Simulation summary

Compound, Method, Remark, Grain boundary energy per unit area [J m-2]
Σ31 (651)[-111] symmetric tilt grain boundary in fcc Cu, RPBE, the same calculation in r2SCAN missed its lab check, 0.645